Computed values

## Ge3Si [R3m], -2.25% biaxial strain in the (0001) plane
GGA-PBEsol results
remark: without LO-TO splitting
highest zone-center phonon: 411 cm⁻¹

## tetragonal TiAlP2 [P-4m2, #115]
SevenNet-l3i5 (machine-learned potential) results
remark: without LO-TO splitting
highest zone-center phonon: 377 cm⁻¹

## monoclinic ordered Ta0.25Nb0.75As0.5P0.5 [Cm, #8], uniaxial strain ∥ [010]: -0.8%
PET-OMat-S (machine-learned potential) results
remark: without LO-TO splitting
highest zone-center phonon: 390 cm⁻¹

## orthorhombic ordered PbZr0.5Ti0.5O3 [Pmm2, #25]
GGA-PBEsol results
remark: without LO-TO splitting
highest zone-center phonon: 714 cm⁻¹